Calculated properties

With DFT (r2SCAN), we obtain for an O atom (neighbours In at 2.03 Å (which has 5 O), In at 2.04 Å (5 O), In at 2.36 Å (6 O); 3.99 Å from the defect) at an O vacancy (charge 0; the missing O was bonded to 1 In, 1 Ga and 2 Zn; nearest metals In at 1.6 Å, Zn at 1.8 Å, Ga at 2.3 Å, Zn at 2.8 Å and Ga at 3.4 Å) in amorphous InGaZnO4 generated with a cooling rate of 270 K/ps (remark: such values missed their lab check; a learned potential made the glass) a quadrupole coupling C_Q of ¹⁷O of 3.90 MHz and a field-gradient asymmetry η of 0.38.